First-principles data

DFT-r2SCAN run on Mg₃ZrIr₄ intermetallic (Im3̄m, #229) finished: absorption of a small sphere in water (400 to 700 nm) = 14 μm²/μm³, absorption of a small sphere in water (700 to 1350 nm) = 7.3 μm²/μm³
DFT-r2SCAN run on Sr₂Pd₂Al intermetallic (C2/c, #15) finished: absorption of a small sphere in water (400 to 700 nm) = 33 μm²/μm³, absorption of a small sphere in water (700 to 1350 nm) = 4.7 μm²/μm³
r²SCAN+rVV10 run on Ba2RhInN (P4/mmm) finished: absorption of a small sphere in water (400 to 700 nm) = 29 μm²/μm³, absorption of a small sphere in water (700 to 1350 nm) = 7.5 μm²/μm³
DFT-r2SCAN run on Ni2RuIr (I-4m2) finished: absorption of a small sphere in water (400 to 700 nm) = 6.9 μm²/μm³, absorption of a small sphere in water (700 to 1350 nm) = 2.0 μm²/μm³
DFT-r2SCAN run on CaPdBi intermetallic (Pnma, #62) finished: absorption of a small sphere in water (400 to 700 nm) = 14 μm²/μm³, absorption of a small sphere in water (700 to 1350 nm) = 11 μm²/μm³
r²SCAN+rVV10 run on Nd₃MnBi₅ intermetallic (P6₃/mcm, #193) finished: absorption of a small sphere in water (400 to 700 nm) = 13 μm²/μm³, absorption of a small sphere in water (700 to 1350 nm) = 5.1 μm²/μm³
DFT-r2SCAN run on Hf₃NbPd₂ intermetallic (P4/mmm, #123) finished: absorption of a small sphere in water (400 to 700 nm) = 21 μm²/μm³, absorption of a small sphere in water (700 to 1350 nm) = 4.2 μm²/μm³
DFT-r2SCAN run on WRh₆Pt₂ intermetallic (C2/m, #12) finished: absorption of a small sphere in water (400 to 700 nm) = 7.6 μm²/μm³, absorption of a small sphere in water (700 to 1350 nm) = 2.0 μm²/μm³